Calculated properties

MACE-MPA-0 (machine-learned potential) predicts that orthorhombic intermetallic NaCd (space group Pmmn, orthorhombic) (remark: doubtful: it relaxed to a cell whose proportions differ from the given one's by over 8%) has a lowest optical phonon at the zone centre (negative if imaginary) of 28.51 cm⁻¹.
PET-OMat-S (machine-learned potential) gives orthorhombic Zr2SiGeTe8 (space group Pmmm, orthorhombic) a lowest optical phonon at the zone centre (negative if imaginary) of -77.04 cm⁻¹.
EAM (force field) gives cubic intermetallic Pd3Al7 (space group Im-3m, cubic) a lowest optical phonon at the zone centre (negative if imaginary) of -68.95 cm⁻¹.
GGA-PBE gives C11b HfPd2 (+2.4% biaxial strain in the (001) plane, other dimensions held) a lowest optical phonon at the zone centre (negative if imaginary) of 111.9 cm⁻¹.